Computed values

Formula	System	Method	Remark	Result
the reaction Si2H6* → 2 SiH3* on Ni/Si-terminated NiSi(111) precovered with 1.3 iPr-amd per nm²	1.54 nm² cell, iPr-amd: N,N'-diisopropylacetamidinate	optB88-vdW//rev-vdW-DF2	the same calculation in rev-vdW-DF2 missed its lab check on clean surfaces' barriers; an adsorbed state may be short-lived	ETS − EIS, with the adsorbed reactant as initial state 0.86 eV
reaction Ru(dmpd)* → Ru* + dmpd* on Ru(10-15) precovered with 13.3 O per nm²	1.35 nm² cell, dmpd: 2,4-dimethylpentadienyl	r2SCAN+rVV10//rev-vdW-DF2	the same calculation in rev-vdW-DF2 missed its lab check on clean surfaces' barriers; the surface itself rearranges; the layer rearranges into a higher form than its reference, and a lower one may exist; the search may have missed a lower arrangement of the layer; only an estimate, as no saddle converged	ETS − EIS, with the adsorbed reactant as initial state 3.58 eV
reaction Al(CH3)F2* → AlF2* + CH3* on Al-terminated D0₂₃-ZrAl3(110)	-	rev-vdW-DF2	this method missed its lab check; the top lies below the separated reactants or products	ETS − EIS, with the adsorbed reactant as initial state 0.43 eV; energy of the activated complex relative to the reactant in the gas phase -1.56 eV
the reaction CH3CH(CH3)OH* → CH3CH(CH3)O* + H* on Mo(110) precovered with 1.7 PhEt per nm²	1.75 nm² cell, PhEt: ethylbenzene	rev-vdW-DF2	this method missed its lab check on clean surfaces' barriers; the search may have missed a lower arrangement of the layer	ETS − EIS, with the adsorbed reactant as initial state 0.26 eV
reaction chd* → cyclo[CH2CHCHCHCHCH]* + H* on Rh(111) precovered with 1.9 acac per nm²	1.57 nm² cell, acac: acetylacetonate, chd: 1,3-cyclohexadiene	rev-vdW-DF2	this method missed its lab check on clean surfaces' barriers	ETS − EIS, with the adsorbed reactant as initial state 0.24 eV
the reaction cyclo[C(O)CCHCHCCCH2CH2]* → CHCHCC(O)CH2CH2CC* on Ir(100)	-	r2SCAN+rVV10//rev-vdW-DF2	the same calculation in rev-vdW-DF2 missed its lab check	ETS − EIS, with the adsorbed reactant as initial state 0.95 eV
surface reaction PH2* → PH* + H* over η2-CuAl(001) (Al/Cu termination, b < c < a setting)	-	optB88-vdW//rev-vdW-DF2	the same calculation in rev-vdW-DF2 missed its lab check	ETS − EIS, with the adsorbed reactant as initial state 0.93 eV
reaction Me-amd* → CH3CNCH3* + CH3N* on Co/Si-terminated CoSi2(110)	Me-amd: N,N'-dimethylacetamidinate	rev-vdW-DF2	this method missed its lab check	ETS − EIS, with the adsorbed reactant as initial state 0.71 eV
the reaction Si(CH3)3* → Si(CH3)2* + CH3* on Pt(111)	-	rev-vdW-DF2	this method missed its lab check	ETS − EIS, with the adsorbed reactant as initial state 0.41 eV
dissociation of adsorbed cyclo[CH2CH2CH2CH2CH] into cyclo[CH2CH2CH2CHCH]* and H* on Al/Ru-terminated RuAl(110)	-	rev-vdW-DF2	this method missed its lab check	ETS − EIS, with the adsorbed reactant as initial state 0.07 eV
the reaction Hf(N(CH3)2)2(NH2)(Cp)* → Hf(N(CH3)2)2(Cp)* + NH2* on Hf/N-terminated HfN(100)	-	rev-vdW-DF2	this method missed its lab check	ETS − EIS, with the adsorbed reactant as initial state 0.87 eV
CH2N* → HCN* + H* on Al/Cu-terminated θ-CuAl2(101)	-	optB88-vdW//rev-vdW-DF2	the same calculation in rev-vdW-DF2 missed its lab check	ETS − EIS, with the adsorbed reactant as initial state 1.16 eV
loss of one H atom from adsorbed CH2C to the surface, forming CHC* and H*, on Al-terminated NiAl(100)	-	r2SCAN+rVV10//rev-vdW-DF2	the same calculation in rev-vdW-DF2 missed its lab check	ETS − EIS, with the adsorbed reactant as initial state 0.95 eV
the reaction SiBrCl* → SiBr* + Cl* on Sc/Si-terminated ScSi(010) (axes c < a < b)	-	optB88-vdW//rev-vdW-DF2	the same calculation in rev-vdW-DF2 missed its lab check; the barrier may be far too high, as the path may not begin at the reactant's lowest pose; the saddle is mainly another motion than the bond's breaking	ETS − EIS, with the adsorbed reactant as initial state 0.64 eV
the reaction CO2* → CO* + O* on Al-terminated Ni2Al3(10-11)	-	RPBE//rev-vdW-DF2	-	ETS − EIS, with the adsorbed reactant as initial state 0.76 eV; energy of the activated complex relative to the reactant in the gas phase -0.44 eV
reaction TaH(NH3)Cp2* → TaHCp2* + NH3* on N-terminated ε-TaN(10-11)	-	rev-vdW-DF2	this method missed its lab check; an adsorbate's ring lies on the surface, and has nearly left its metal; the barrier may be far too high, as the path may not begin at the reactant's lowest pose	ETS − EIS, with the adsorbed reactant as initial state 0.77 eV